Calculated properties

At the HSE06-D3(BJ)//r2SCAN+rVV10 level, the etch step (*O)SiF3 + CH3F(g) → *OCH3 + SiF4(g) (CH3F breaking the last Si-O back bond; once the site has reacted with 2 HF) on α-cristobalite SiO2(101) surface with 4.9 single silanols/nm² (in-plane cell area of 1.63 nm²) (remark: not checked against measurements) shows an adsorption energy before reaction (negative if bound) of -0.33 eV, a reaction energy (from the separated reactants to the separated products) of -0.13 eV, a reaction energy (from the separated reactants to the adsorbed products, before desorption) of -0.20 eV and a desorption energy of the gaseous product of 0.07 eV. According to r2SCAN+rVV10, the reaction O-H* + InMe3 → O-InMe2* + CH4 (first ligand exchange) on hydroxylated monoclinic ZrO2(-111), with 4.5 bridging OH per nm² (simulation cell of area 1.33 nm²) (remark: not checked against measurements; includes a rearrangement of the surface) has an adsorption energy before reaction (negative if bound) of -1.40 eV. According to HSE06-D3(BJ)//r2SCAN+rVV10 with a ωB97M-V cluster correction, the etch step (*Ge)GeHCl2 + HF(g) → *GeH + GeHCl2F(g) (HF breaking the last Ge-Ge back bond) on Ge(111) with a monolayer of H (one on each outermost Ge atom) (in-plane cell area of 1.25 nm²) (remark: not checked against measurements) has an adsorption energy before reaction (negative if bound) of -0.24 eV, a reaction energy (from the separated reactants to the separated products) of 0.33 eV, a reaction energy (from the separated reactants to the adsorbed products, before desorption) of 0.00 eV and a desorption energy of the gaseous product of 0.32 eV. At the rev-vdW-DF2//r2SCAN+rVV10 level, the etch step (*Si)2(*SiF)SiF + HF(g) → (*Si)2SiF2 + *SiHF (HF breaking the Si-Si dimer bond; doped with As; As in place of a subsurface Si, two bonds from the site) on Si(100)-(2×1), with one F on each dimer atom (1.18 nm² cell) (remark: not checked against measurements; a state is metallic, and so sensitive to the k-mesh) shows an adsorption energy before reaction (negative if bound) of -0.36 eV. According to HSE06-D3(BJ)//r2SCAN+rVV10, the reaction N-SiH2I* + NH2 → N-SiH2(NH2)* + I (ligand's substitution by a radical; following N-H* + SiH2I2 → N-SiH2I* + HI; the grafted Si is bonded to one NH of the surface) on β-Si3N4(0001) (NH2: 6.0/nm², NH: 6.0/nm²) (simulation cell of area 1.50 nm²) (remark: not checked against measurements) has an adsorption energy before reaction (negative if bound) of -0.12 eV and a reaction energy (from the separated reactants to the separated products) of -0.85 eV. At the HSE06-D3(BJ)//r2SCAN+rVV10 level, the ligand transfer F* + SiCl2(CH3)2 → Cl* + SiFCl(CH3)2, which hands Cl to a top Al atom (originally bonded to 2 O and 2 F) on fluorinated α-Al2O3(0001) with 10.2×10¹⁴ F/cm² (cell area 1.37 nm²) (remark: not checked against measurements; the starting site has a lower form) shows an adsorption energy before reaction (negative if bound) of -0.71 eV, a reaction energy (from the separated reactants to the separated products) of -0.29 eV, a reaction energy (from the separated reactants to the adsorbed products, before desorption) of -0.75 eV and a desorption energy of the gaseous product of 0.46 eV. At the r2SCAN+rVV10 level, the ligand transfer F* + AlCl(CH3)2 → CH3* + AlFCl(CH3), which hands CH3 to a top Hf atom (originally bonded to 5 F and 1 O) on a-HfO2 with an areal fluorine density of 6.7×10¹⁴ cm⁻² (cell area 1.19 nm²) (remark: not checked against measurements; one patch of a glass that a learned potential made; the surface is metastable, as it has a lower form) shows an adsorption energy before reaction (negative if bound) of -1.98 eV, a reaction energy (from the separated reactants to the separated products) of 0.33 eV, a reaction energy (from the separated reactants to the adsorbed products, before desorption) of -1.45 eV and a desorption energy of the gaseous product of 1.79 eV. At the HSE06-D3(BJ)//r2SCAN+rVV10 level, the reaction SiH2Cl2(g) → SiH2Cl* + Cl* (dissociative adsorption) at two neighbouring rebonded atoms at a step's foot (bare Ge and bare Ge) on otherwise H-covered Si(001)-2×1 with rebonded SB steps (4.73 nm² cell) (remark: not checked against measurements) shows an adsorption energy before reaction (negative if bound) of -0.61 eV and a reaction energy (from the separated reactants to the product) of -2.10 eV. At the RPBE//r2SCAN+rVV10 level, the ligand transfer F* + B(CH3)3 → CH3* + BF(CH3)2, which hands CH3 to a top Zn atom (originally bonded to 4 F and 1 O) on fluorinated w-ZnO(10-10) (11.9 F/nm²) (cell area 1.34 nm²) (remark: not checked against measurements; the surface is metastable, as it has a lower form) shows an adsorption energy before reaction (negative if bound) of 0.48 eV, a reaction energy (from the separated reactants to the separated products) of -0.08 eV, a reaction energy (from the separated reactants to the adsorbed products, before desorption) of 0.34 eV, a desorption energy of the gaseous product of -0.41 eV and a reaction energy (from the separated reactants to the separated products, in the surface's lowest form found) of -0.32 eV. According to HSE06-D3(BJ)//r2SCAN+rVV10, the reaction N-AlMe(OiPr)* + NH3 → N-Al(NH2)(OiPr)* + CH4 (co-reactant's ligand exchange; following N-H* + AlMe2(OiPr) → N-AlMe(OiPr)* + CH4; the grafted Al is bonded to one N and one NH2 of the surface) on AlN(10-10) surface terminated by one NH2 per top-layer Al and one H per top-layer N (surface supercell of 0.93 nm²) (remark: not checked against measurements) has an adsorption energy before reaction (negative if bound) of -0.42 eV, a reaction energy (from the separated reactants to the separated products) of -0.26 eV, a reaction energy (from the separated reactants to the separated products, at the best site found) of -1.05 eV, a reaction energy (from the separated reactants to the adsorbed products, before desorption) of -0.52 eV and a desorption energy of the gaseous product of 0.25 eV. According to HSE06-D3(BJ)//r2SCAN+rVV10, the reaction Mg(C5H5)2(g) + H* → MgC5H5* + C5H6(g) (exchange with a surface group; the molecule's C atom bonds to the surface group's H atom, and the rest of the molecule stays on the surface) at a surface In atom on H-covered InN(0001) (H on three top atoms in four, 1.30 nm² cell) (remark: not checked against measurements) has an adsorption energy before reaction (negative if bound) of -1.27 eV, a reaction energy (from the separated reactants to the separated products) of -0.23 eV, a reaction energy (from the separated reactants to the adsorbed products, before desorption) of -0.86 eV and a desorption energy of the gaseous product of 0.63 eV. At the RPBE//r2SCAN+rVV10 level, the reaction AsH3(g) → AsH2* + H* (dissociative adsorption; AsH2 goes to the Ga atom and H to the Ge atom) at the two atoms of one dimer (bare Ge and bare Ga) on clean Ge(001)-2×1 (2.56 nm² cell) (remark: not checked against measurements; the adsorbed state is at another site) shows an adsorption energy before reaction (negative if bound) of -0.19 eV.